First-principles data

- PbHgSSe (R-3m): PBEsol volume 24.1 Å³/atom
- BiScBa2N6 (P4/mmm, #123), +1.6% uniaxial strain along [110]: CHGNet 0.3.0 (machine-learned potential) volume 16.6 Å³/atom
- AuNiSn (P-62m): MACE-MPA-0 (machine-learned potential) shear modulus (Hill average) 7.36 GPa, Young's modulus (Hill average) 21.59 GPa, elastic constant C11 141.7 GPa, elastic constant C12 131.0 GPa, elastic constant C13 97.11 GPa, elastic constant C33 106.2 GPa
- MoSnPtS6 (P3m1, #156): vdW-DF-C09 density of states within about 0.2 eV of the Fermi level 0.186 states/eV per atom
- RuCo2GeSi2 (Amm2), +1% uniaxial strain along [001]: PBEsol volume 11.7 Å³/atom
- AlB3N3Sb (P-6m2, #187), on the lattice of AlB3N3As: r2SCAN+rVV10 density of states within about 0.2 eV of the Fermi level 0.102 states/eV per atom
- CuNi5 (P-6m2, #187), +0.75% biaxial strain in the (0001) plane: PBEsol+DMFT largest lasting moment of a d shell in the paramagnet 0.330 μB, largest instantaneous moment of a d shell 1.040 μB, mass enhancement of the quasiparticles 2.286
- Ag2BaGeS3Se (P2_1, #4): PET-OMat-S (machine-learned potential) lowest optical phonon at the zone centre (negative if imaginary) 30.12 cm⁻¹